Relaxed structures from a DFT study of interstitial Fe at the Frank partial of vacancy type in Si (Fd-3m)

They can include metastable forms and reference structures, such as a clean host or a free molecule. Learned potentials proposed many of the starting structures, and made any amorphous part.

The defect in the dipole's cell (FeSi616, net moment 2 μB), relaxed in r2SCAN:
617
Lattice="21.269 -20.057 -2.2998 19.0102 20.057 1.6686 0 0 15.3992" pbc="T T T"
Si 31.85 -7.052 -0.56
Si 34.023 -6.031 -0.574
Si 34.021 -3.626 -0.582
Si 29.469 -3.04 -0.556
Si 36.277 -2.787 -0.593
Si 36.436 -0.399 -0.572
Si 29.713 -10.6 -0.451
Si 23.004 -13.385 -0.351
Si 23.027 -11.035 -0.362
Si 25.252 -10.169 -0.398
Si 25.276 -7.814 -0.405
Si 20.733 -7.296 -0.364
Si 27.459 -6.814 -0.449
Si 20.721 -4.99 -0.368
Si 27.498 -4.447 -0.437
Si 16.331 -4.168 -0.351
Si 22.923 -4.222 -0.385
Si 18.575 -1.136 -0.386
Fe 29.227 -0.569 -0.405
Si 18.465 -17.27 -0.294
Si 20.73 -16.519 -0.318
Si 20.751 -14.17 -0.321
Si 16.209 -13.294 -0.274
Si 16.209 -10.937 -0.277
Si 18.489 -10.33 -0.32
Si 18.495 -8.014 -0.336
Si 14.013 -6.872 -0.285
Si 14.025 -4.54 -0.329
Si 22.74 -1.942 -0.33
Si 24.859 -1.148 -0.277
Si 11.758 -9.699 -0.171
Si 24.955 1.115 -0.214
Si 11.724 -7.315 -0.149
Si 7.352 -6.052 -0.069
Si 27.278 1.328 -0.121
Si 7.384 -3.635 -0.031
Si 9.653 -2.885 -0.04
Si 0.577 0.392 0.045
Si 2.822 -0.383 0.059
Si 7.307 0.438 0.139
Si 9.541 -0.348 0.244
Si 30.884 0.547 0.953
Si 30.704 -3.897 1.289
Si 32.883 -2.837 1.337
Si 13.161 -1.363 1.268
Si 33.04 -0.384 1.273
Si 30.716 -6.324 1.368
Si 15.437 -1.138 1.417
Si 39.747 -0.382 1.355
Si 37.524 0.402 1.36
Si 30.678 3.003 1.449
Si 32.939 3.711 1.417
Si 32.95 6.117 1.443
Si 26.373 -13.259 1.541
Si 26.397 -10.884 1.522
Si 28.576 -9.884 1.479
Si 28.61 -7.496 1.464
Si 24.111 -7.155 1.528
Si 24.099 -4.831 1.537
Si 26.29 -3.913 1.503
Si 19.595 -1.922 1.541
Si 15.427 1.127 1.513
Si 28.55 7.403 1.546
Si 21.872 -17.288 1.605
Si 24.127 -16.49 1.586
Si 17.328 -14.115 1.642
Si 24.146 -14.128 1.572
Si 19.603 -13.42 1.608
Si 19.623 -11.083 1.601
Si 21.875 -10.32 1.567
Si 21.886 -7.99 1.558
Si 15.101 -7.743 1.634
Si 17.391 -7.239 1.592
Si 17.408 -4.942 1.574
Si 19.627 -4.227 1.559
Si 12.953 -3.651 1.594
Si 21.739 -1.155 1.589
Si 21.746 1.146 1.619
Si 17.535 1.95 1.577
Si 23.965 4.171 1.632
Si 26.27 4.548 1.622
Si 19.559 5.004 1.65
Si 26.275 6.891 1.608
Si 21.787 8.034 1.646
Si 28.514 9.775 1.554
Si 24.079 10.974 1.622
Si 24.09 13.337 1.635
Si 12.836 -10.634 1.734
Si 15.109 -10.086 1.656
Si 26.056 -1.63 1.65
Si 23.91 1.893 1.681
Si 17.358 4.229 1.664
Si 12.772 4.422 1.732
Si 12.8 6.8 1.749
Si 19.547 7.311 1.667
Si 14.989 7.811 1.709
Si 15.018 10.171 1.717
Si 21.798 10.353 1.651
Si 17.247 11.044 1.688
Si 17.274 13.397 1.693
Si 19.53 14.185 1.673
Si 19.558 16.536 1.686
Si 21.832 17.29 1.675
Si 8.404 -6.989 1.845
Si 10.649 -6.364 1.801
Si 10.651 -3.947 1.844
Si 10.563 10.6 1.764
Si 3.971 -3.554 1.925
Si 6.241 -2.803 1.912
Si 27.771 -0.021 1.854
Si 10.69 3.146 1.931
Si 6.231 3.658 1.942
Si 6.242 6.052 1.912
Si 8.42 7.053 1.876
Si 6.193 -0.39 2.041
Si 3.957 0.405 1.999
Si 3.997 2.798 1.958
Si 10.554 0.682 2.224
Si 29.825 -0.72 2.82
Si 12.594 -0.114 3.136
Si 29.594 -3.163 3.218
Si 36.346 -0.391 3.249
Si 34.122 0.421 3.228
Si 31.856 -7.057 3.29
Si 34.029 -6.041 3.272
Si 34.033 -3.642 3.252
Si 36.275 -2.786 3.252
Si 34.053 2.836 3.326
Si 36.319 3.578 3.302
Si 29.714 -10.6 3.398
Si 25.283 -7.81 3.445
Si 27.474 -6.809 3.402
Si 27.504 -4.435 3.406
Si 16.433 -1.901 3.358
Si 18.573 -1.136 3.448
Si 14.215 1.584 3.43
Si 29.644 4.009 3.395
Si 29.63 6.42 3.432
Si 31.876 7.037 3.383
Si 20.717 -16.524 3.531
Si 20.744 -14.174 3.529
Si 22.999 -13.387 3.499
Si 23.026 -11.036 3.487
Si 18.476 -10.343 3.53
Si 25.254 -10.167 3.452
Si 18.487 -8.025 3.514
Si 20.725 -7.303 3.486
Si 20.711 -4.997 3.483
Si 14.022 -4.545 3.52
Si 16.328 -4.17 3.496
Si 22.911 -4.227 3.467
Si 22.742 -1.947 3.513
Si 18.558 1.164 3.492
Si 20.707 1.931 3.533
Si 27.346 3.642 3.538
Si 25.18 7.759 3.537
Si 25.171 10.108 3.538
Si 27.438 10.685 3.492
Si 18.444 -17.275 3.553
Si 16.186 -13.32 3.574
Si 16.195 -10.958 3.572
Si 14.008 -6.879 3.564
Si 24.857 -1.136 3.568
Si 24.89 1.13 3.633
Si 13.974 3.869 3.629
Si 20.657 4.237 3.566
Si 16.162 4.823 3.6
Si 22.877 4.949 3.555
Si 16.157 7.15 3.623
Si 22.891 7.249 3.563
Si 18.384 7.996 3.597
Si 18.4 10.328 3.607
Si 13.877 10.892 3.648
Si 20.654 11.096 3.581
Si 13.899 13.271 3.644
Si 20.677 13.435 3.592
Si 16.13 14.136 3.625
Si 22.954 14.139 3.568
Si 16.151 16.499 3.628
Si 18.413 17.298 3.618
Si 11.754 -9.712 3.675
Si 11.72 -7.324 3.699
Si 27.184 1.323 3.725
Si 11.666 7.494 3.687
Si 11.699 9.884 3.683
Si 7.35 -6.05 3.784
Si 7.383 -3.634 3.821
Si 9.652 -2.884 3.811
Si 9.56 6.322 3.799
Si 2.833 -0.385 3.923
Si 0.595 0.392 3.917
Si 7.366 2.873 3.87
Si 9.547 3.892 3.851
Si 7.306 0.438 3.992
Si 9.541 -0.347 4.096
Si 30.745 0.359 4.904
Si 13.164 -1.364 5.117
Si 32.973 -0.424 5.1
Si 30.717 -6.329 5.215
Si 30.728 -3.893 5.161
Si 32.907 -2.863 5.182
Si 39.703 -0.381 5.195
Si 37.457 0.396 5.192
Si 28.576 -9.888 5.329
Si 28.61 -7.499 5.316
Si 26.297 -3.885 5.347
Si 15.44 -1.138 5.262
Si 30.628 2.902 5.264
Si 32.893 3.659 5.26
Si 32.922 6.079 5.291
Si 24.12 -16.493 5.435
Si 24.143 -14.13 5.42
Si 26.371 -13.261 5.39
Si 19.617 -11.088 5.449
Si 26.396 -10.886 5.371
Si 21.871 -10.322 5.415
Si 21.885 -7.99 5.406
Si 17.382 -7.247 5.44
Si 24.112 -7.15 5.375
Si 17.398 -4.949 5.422
Si 24.105 -4.824 5.38
Si 19.613 -4.233 5.407
Si 12.954 -3.651 5.443
Si 19.575 -1.927 5.379
Si 21.715 -1.158 5.419
Si 15.428 1.128 5.353
Si 17.536 1.951 5.41
Si 28.554 7.354 5.376
Si 28.517 9.743 5.395
Si 21.862 -17.29 5.453
Si 17.315 -14.125 5.491
Si 19.593 -13.426 5.457
Si 15.1 -10.098 5.504
Si 15.094 -7.753 5.483
Si 26.049 -1.599 5.502
Si 21.704 1.143 5.467
Si 23.854 1.899 5.53
Si 17.357 4.23 5.512
Si 23.952 4.173 5.478
Si 26.26 4.536 5.464
Si 19.559 5.004 5.495
Si 26.27 6.879 5.451
Si 19.547 7.311 5.514
Si 21.787 8.034 5.491
Si 21.797 10.353 5.499
Si 17.249 11.041 5.539
Si 24.078 10.975 5.469
Si 24.088 13.338 5.484
Si 17.276 13.394 5.545
Si 19.532 14.183 5.525
Si 19.559 16.533 5.539
Si 21.833 17.288 5.528
Si 12.827 -10.648 5.582
Si 10.649 -6.368 5.648
Si 12.775 4.418 5.58
Si 12.804 6.794 5.596
Si 14.991 7.809 5.558
Si 15.02 10.169 5.565
Si 10.565 10.595 5.617
Si 8.406 -6.999 5.69
Si 10.652 -3.949 5.692
Si 27.695 0.083 5.749
Si 8.42 7.053 5.726
Si 3.969 -3.557 5.778
Si 6.239 -2.803 5.764
Si 3.998 2.798 5.811
Si 10.693 3.144 5.78
Si 6.232 3.658 5.793
Si 6.243 6.052 5.763
Si 6.194 -0.391 5.897
Si 3.959 0.405 5.859
Si 10.563 0.681 6.075
Si 29.71 -0.687 6.776
Si 12.606 -0.112 6.987
Si 31.869 -7.087 7.122
Si 34.031 -6.049 7.122
Si 34.036 -3.651 7.113
Si 29.58 -3.163 7.08
Si 36.27 -2.788 7.105
Si 36.293 -0.392 7.1
Si 34.048 0.404 7.081
Si 29.716 -10.611 7.243
Si 16.429 -1.903 7.206
Si 34.023 2.82 7.175
Si 36.296 3.568 7.151
Si 29.622 3.951 7.241
Si 31.862 7.019 7.229
Si 22.997 -13.388 7.347
Si 23.024 -11.037 7.335
Si 25.253 -10.167 7.3
Si 25.28 -7.809 7.292
Si 20.718 -7.309 7.333
Si 27.472 -6.807 7.251
Si 20.701 -5.004 7.328
Si 27.491 -4.43 7.255
Si 16.325 -4.172 7.346
Si 22.898 -4.233 7.307
Si 22.693 -1.956 7.347
Si 18.568 -1.137 7.295
Si 18.526 1.163 7.339
Si 14.231 1.586 7.282
Si 29.622 6.38 7.276
Si 27.442 10.67 7.333
Si 18.431 -17.275 7.402
Si 20.709 -16.527 7.379
Si 20.74 -14.176 7.376
Si 16.178 -13.326 7.424
Si 16.189 -10.963 7.421
Si 18.471 -10.348 7.378
Si 18.481 -8.03 7.362
Si 14.007 -6.88 7.412
Si 14.021 -4.546 7.369
Si 24.792 -1.136 7.387
Si 20.666 1.934 7.375
Si 27.314 3.653 7.4
Si 20.651 4.239 7.414
Si 22.871 4.956 7.404
Si 22.888 7.254 7.411
Si 25.178 7.764 7.378
Si 18.386 7.993 7.449
Si 25.17 10.11 7.382
Si 20.654 11.093 7.433
Si 20.676 13.433 7.445
Si 22.953 14.135 7.42
Si 11.754 -9.713 7.523
Si 11.719 -7.326 7.548
Si 24.8 1.13 7.484
Si 13.976 3.869 7.481
Si 16.164 4.822 7.451
Si 16.158 7.15 7.476
Si 11.671 7.483 7.534
Si 11.708 9.868 7.527
Si 18.399 10.326 7.46
Si 13.879 10.888 7.497
Si 13.903 13.267 7.492
Si 16.13 14.137 7.474
Si 16.147 16.502 7.477
Si 18.407 17.298 7.468
Si 7.352 -6.054 7.629
Si 27.075 1.352 7.598
Si 9.563 6.317 7.647
Si 7.385 -3.636 7.668
Si 9.654 -2.886 7.659
Si 7.369 2.872 7.719
Si 9.55 3.889 7.7
Si 2.809 -0.385 7.77
Si 0.556 0.389 7.763
Si 7.315 0.437 7.841
Si 9.548 -0.349 7.945
Si 30.683 0.326 8.832
Si 30.734 -6.381 9.045
Si 30.749 -3.976 8.976
Si 32.896 -2.879 9.042
Si 13.17 -1.363 8.969
Si 32.922 -0.435 8.993
Si 39.669 -0.38 9.05
Si 15.448 -1.138 9.117
Si 37.405 0.395 9.054
Si 30.601 2.883 9.149
Si 32.871 3.652 9.113
Si 32.911 6.073 9.14
Si 26.371 -13.264 9.237
Si 26.394 -10.891 9.219
Si 28.577 -9.899 9.173
Si 28.61 -7.517 9.158
Si 24.105 -7.155 9.221
Si 24.085 -4.831 9.222
Si 26.266 -3.889 9.189
Si 19.566 -1.927 9.231
Si 15.437 1.127 9.213
Si 28.557 7.344 9.222
Si 28.519 9.735 9.241
Si 21.864 -17.289 9.297
Si 24.122 -16.492 9.281
Si 17.32 -14.117 9.341
Si 24.143 -14.131 9.267
Si 19.597 -13.423 9.305
Si 19.619 -11.085 9.297
Si 21.871 -10.323 9.263
Si 21.88 -7.992 9.253
Si 15.095 -7.749 9.331
Si 17.384 -7.245 9.29
Si 17.4 -4.948 9.272
Si 19.616 -4.232 9.257
Si 12.956 -3.65 9.293
Si 25.933 -1.614 9.331
Si 21.701 -1.156 9.27
Si 21.642 1.144 9.313
Si 17.547 1.948 9.278
Si 23.942 4.185 9.331
Si 26.248 4.575 9.313
Si 19.561 5 9.35
Si 26.263 6.905 9.3
Si 21.79 8.029 9.346
Si 24.08 10.969 9.32
Si 24.09 13.333 9.334
Si 12.829 -10.641 9.431
Si 15.104 -10.092 9.354
Si 23.771 1.917 9.364
Si 17.36 4.226 9.364
Si 12.776 4.421 9.433
Si 19.549 7.307 9.367
Si 14.99 7.812 9.411
Si 15.016 10.175 9.421
Si 21.799 10.349 9.351
Si 17.246 11.044 9.391
Si 17.269 13.398 9.399
Si 19.527 14.184 9.376
Si 19.551 16.536 9.392
Si 21.827 17.288 9.379
Si 8.407 -6.996 9.537
Si 10.651 -6.367 9.498
Si 10.654 -3.949 9.542
Si 12.802 6.799 9.451
Si 10.571 10.575 9.455
Si 3.971 -3.558 9.624
Si 6.241 -2.804 9.61
Si 27.546 0.065 9.558
Si 10.694 3.145 9.631
Si 6.232 3.656 9.64
Si 6.242 6.048 9.61
Si 8.421 7.046 9.573
Si 6.196 -0.392 9.739
Si 3.96 0.404 9.696
Si 3.997 2.796 9.656
Si 10.563 0.681 9.925
Si 29.473 -0.973 10.425
Si 12.604 -0.114 10.837
Si 29.535 -3.343 10.867
Si 31.845 -7.048 11.009
Si 34.013 -6.025 10.992
Si 34.001 -3.619 11.002
Si 36.246 -2.777 10.97
Si 36.239 -0.38 10.981
Si 33.97 0.436 10.988
Si 34.017 2.853 11.032
Si 36.298 3.575 11.003
Si 29.712 -10.601 11.099
Si 25.247 -10.181 11.149
Si 25.265 -7.83 11.139
Si 27.453 -6.857 11.093
Si 27.446 -4.503 11.084
Si 16.439 -1.9 11.064
Si 14.227 1.584 11.133
Si 29.628 3.954 11.127
Si 29.625 6.386 11.133
Si 31.868 7.029 11.081
Si 18.447 -17.272 11.248
Si 20.718 -16.524 11.226
Si 20.744 -14.174 11.224
Si 22.998 -13.391 11.196
Si 23.02 -11.042 11.184
Si 18.491 -10.327 11.229
Si 18.492 -8.014 11.212
Si 20.727 -7.3 11.184
Si 20.708 -4.998 11.18
Si 14.025 -4.542 11.219
Si 16.331 -4.169 11.198
Si 22.904 -4.23 11.162
Si 22.665 -1.958 11.207
Si 18.58 -1.136 11.159
Si 18.547 1.163 11.212
Si 27.307 3.707 11.245
Si 25.18 7.761 11.242
Si 25.172 10.108 11.239
Si 27.442 10.674 11.177
Si 16.22 -13.278 11.278
Si 16.214 -10.927 11.273
Si 14.011 -6.875 11.262
Si 24.752 -1.129 11.251
Si 24.716 1.141 11.3
Si 20.693 1.93 11.265
Si 13.976 3.868 11.331
Si 20.654 4.236 11.272
Si 16.164 4.821 11.302
Si 22.874 4.95 11.267
Si 16.159 7.149 11.325
Si 22.891 7.25 11.269
Si 18.386 7.993 11.298
Si 18.4 10.326 11.308
Si 20.655 11.093 11.282
Si 20.677 13.433 11.293
Si 16.121 14.144 11.33
Si 22.954 14.135 11.268
Si 16.132 16.509 11.339
Si 18.395 17.3 11.322
Si 11.757 -9.706 11.374
Si 11.723 -7.32 11.398
Si 26.968 1.436 11.352
Si 11.666 7.494 11.389
Si 11.698 9.885 11.389
Si 13.873 10.898 11.355
Si 13.89 13.28 11.358
Si 7.352 -6.053 11.478
Si 7.385 -3.636 11.517
Si 9.654 -2.885 11.509
Si 9.548 3.891 11.55
Si 9.561 6.321 11.499
Si 2.821 -0.385 11.606
Si 0.576 0.391 11.591
Si 7.367 2.872 11.568
Si 7.31 0.437 11.688
Si 9.544 -0.348 11.793
Si 29.59 -0.471 12.69
Si 13.168 -1.363 12.819
Si 30.695 -6.297 12.929
Si 30.639 -3.85 12.925
Si 32.833 -2.811 12.929
Si 39.712 -0.379 12.874
Si 37.471 0.401 12.871
Si 28.575 -9.887 13.029
Si 28.603 -7.5 13.019
Si 26.303 -3.897 13.047
Si 15.445 -1.138 12.969
Si 32.978 -0.347 13.015
Si 32.963 3.763 12.987
Si 32.965 6.151 12.998
Si 21.868 -17.288 13.148
Si 24.124 -16.491 13.132
Si 24.144 -14.129 13.118
Si 26.371 -13.261 13.089
Si 19.628 -11.076 13.149
Si 26.394 -10.886 13.071
Si 21.879 -10.316 13.116
Si 21.888 -7.985 13.105
Si 17.394 -7.235 13.142
Si 24.113 -7.149 13.074
Si 17.409 -4.939 13.124
Si 24.107 -4.822 13.075
Si 19.625 -4.226 13.111
Si 12.956 -3.651 13.143
Si 19.582 -1.92 13.098
Si 25.969 -1.617 13.15
Si 21.722 -1.155 13.148
Si 15.43 1.127 13.065
Si 17.538 1.949 13.132
Si 30.696 3.136 13.125
Si 28.554 7.373 13.068
Si 28.518 9.755 13.087
Si 17.34 -14.103 13.194
Si 19.612 -13.413 13.158
Si 15.118 -10.072 13.206
Si 15.105 -7.733 13.184
Si 21.714 1.146 13.202
Si 17.359 4.228 13.216
Si 23.955 4.174 13.193
Si 26.26 4.557 13.192
Si 19.561 5.002 13.202
Si 26.272 6.896 13.167
Si 19.548 7.309 13.218
Si 21.789 8.032 13.197
Si 21.799 10.352 13.201
Si 17.247 11.043 13.238
Si 24.08 10.973 13.171
Si 24.09 13.336 13.184
Si 17.272 13.396 13.245
Si 19.529 14.184 13.223
Si 19.556 16.535 13.236
Si 21.831 17.287 13.224
Si 12.845 -10.613 13.286
Si 10.651 -6.365 13.348
Si 27.475 0.176 13.259
Si 23.868 1.9 13.281
Si 12.774 4.42 13.281
Si 12.802 6.798 13.299
Si 14.99 7.81 13.259
Si 15.017 10.171 13.268
Si 10.559 10.602 13.322
Si 8.407 -6.993 13.388
Si 10.653 -3.947 13.392
Si 8.419 7.052 13.425
Si 3.971 -3.556 13.473
Si 6.241 -2.804 13.46
Si 3.958 0.405 13.543
Si 3.996 2.798 13.505
Si 10.691 3.145 13.481
Si 6.231 3.658 13.489
Si 6.241 6.051 13.461
Si 6.193 -0.391 13.588
Si 10.558 0.681 13.773
Si 31.044 0.849 13.801
Si 12.598 -0.114 14.686
Si 34.259 0.426 14.83
Si 16.436 -1.9 14.915
Si 34.08 2.849 14.884
Si 36.337 3.59 14.857
Si 31.887 7.067 14.939
Si 14.22 1.585 14.984
Si 29.649 4.136 15.018
Si 29.625 6.503 15.007
Si 27.441 10.679 15.031
Si 18.545 1.164 15.059
Si 20.69 1.932 15.111
Si 27.369 3.663 15.104
Si 20.656 4.238 15.122
Si 22.876 4.953 15.116
Si 22.891 7.252 15.118
Si 25.18 7.766 15.093
Si 18.385 7.995 15.148
Si 25.172 10.112 15.089
Si 20.654 11.095 15.132
Si 20.677 13.434 15.142
Si 22.954 14.137 15.118
Si 13.973 3.87 15.181
Si 16.162 4.823 15.151
Si 16.157 7.15 15.174
Si 11.666 7.492 15.237
Si 11.7 9.881 15.235
Si 18.4 10.327 15.157
Si 13.875 10.893 15.199
Si 13.896 13.273 15.2
Si 16.126 14.14 15.173
Si 16.145 16.505 15.177
Si 18.407 17.3 15.165
Si 9.56 6.321 15.349
Si 7.365 2.873 15.418
Si 9.546 3.892 15.399
